First-principles data

| Formula | Symmetry | System | Method | Remark | Result |
|---|---|---|---|---|---|
| Ge | - | Va_Ge-Bi_Ge, at the measured lattice, charge 0, spin 1/2, about Cs symmetry, nucleus: Ge with 3 Ge at 2.47 to 2.50 Å, with the most spin, mean of 2 alike | DD-PBE0 on HSE06 geometries | probably depends on the cell's size; sensitive to the k-mesh | N↑ − N↓ in the atom's Voronoi cell 0.139 electrons |
| baddeleyite-type HfO2 | - | Ti_Hf-N_O, charge 0, spin 1/2, on the O site with 3 Hf at a mean 2.08 Å, about C1 symmetry, nucleus: Hf with 6 O at 2.02 to 2.27 Å and 1 N at 2.22 Å, 2.22 Å from the atom with the most spin | HSE06 | this charge is never the stable one | N↑ − N↓ in the atom's Voronoi cell -0.005 electrons; d-orbital spin population in the atom's PAW sphere -0.008 electrons |
| GaAs | - | Va_Ga-Si_Ga, charge 0, spin 1, about C1 symmetry, nucleus: As with 1 Si at 2.36 Å and 2 Ga at 2.46 to 2.48 Å, 3.9 Å from the atom with the most spin | r2SCAN on HSE06 geometries | the ground state is unsure | N↑ − N↓ in the atom's Voronoi cell 0.061 electrons |
| C-type Y2O3 | - | Si_Y-N_O, charge +3, spin 1/2, on the Y site with 6 O at a mean 2.28 Å, about C1 symmetry, nucleus: Y with 6 O at 2.17 to 2.66 Å, 3.48 Å from the atom with the most spin | HSE06 | - | N↑ − N↓ in the atom's Voronoi cell 0.004 electrons; l = 0 projected spin population in the atom's PAW sphere 0.001 electrons; l = 1 component of the spin population in the atom's PAW sphere 0.004 electrons; d-orbital spin population in the atom's PAW sphere 0.002 electrons; N_f↑ − N_f↓ in the atom's PAW sphere 0.001 electrons |
| ZrHfO4 | Pc, No. 7 | H_i-Y_Hf, polar orthorhombic phase, Hf and Zr in alternate (001) planes, charge -1, spin 1/2, about C1 symmetry, nucleus: Y with 7 O at 2.16 to 2.38 Å and 1 H at 2.41 Å, part of the defect, 3.39 Å from the atom with the most spin | DD-PBE0 on HSE06 geometries | this charge is never the stable one | N↑ − N↓ in the atom's Voronoi cell 0.022 electrons |
| zinc-blende SiGe | - | W_i defect, an ordered alloy, charge +1, spin 1/2, about C3v symmetry, nucleus: Si with 4 Ge at 2.40 to 2.51 Å and 1 W at 2.44 Å, 2.44 Å from the atom with the most spin, mean of 3 alike | r2SCAN on HSE06 geometries | sensitive to the k-mesh | N↑ − N↓ in the atom's Voronoi cell 0.019 electrons |
| MgO | Fm-3m | Ga on Mg's site next to Na on Mg's site, charge -1, spin 1/2, about C2v symmetry, nucleus: Ga with 6 O at 2.08 to 2.29 Å, part of the defect and with the most spin | r2SCAN on HSE06 geometries | this charge is never the stable one | N↑ − N↓ in the atom's Voronoi cell 0.384 electrons |
| GaP | - | Va_P-Mg_Ga, charge -3, spin 1/2, about Cs symmetry, nucleus: P with 4 Ga at 2.35 to 2.45 Å, 2.45 Å from the atom with the most spin, mean of 2 alike | PBEsol on HSE06 geometries | - | N↑ − N↓ in the atom's Voronoi cell 0.018 electrons |
| diamond cubic Si | Fd-3m | Al on Si's site next to Te on Si's site, charge 0, spin 1/2, about C3v symmetry, nucleus: Si with 4 Si at 2.35 to 2.36 Å, 5.77 Å from the atom with the most spin, mean of 3 alike | DD-PBE0 on HSE06 geometries | the cell is far too small for this state | N↑ − N↓ in the atom's Voronoi cell 0.004 electrons |
| GaN | - | P_N-Mn_Ga, charge 0, spin 2, about C3v symmetry, nucleus: P with 1 Mn at 2.24 Å and 3 Ga at 2.24 Å, part of the defect, 2.24 Å from the atom with the most spin | DD-PBE0 on HSE06 geometries | - | N↑ − N↓ in the atom's Voronoi cell -0.158 electrons |
| rutile TiO2 | P42/mnm | Co on Ti's site, charge 0, spin 1/2, about C1 symmetry, nucleus: Co with 6 O at 1.85 to 1.91 Å, part of the defect and with the most spin | r2SCAN on HSE06 geometries | a lower, rearranged state exists | N↑ − N↓ in the atom's Voronoi cell 0.827 electrons |
| InP | - | Si_P defect, charge 0, spin 1/2, about Cs symmetry, nucleus: Si with 4 In at 2.55 to 2.65 Å, part of the defect and with the most spin | PBEsol on HSE06 geometries | sensitive to the k-mesh | N↑ − N↓ in the atom's Voronoi cell 0.154 electrons |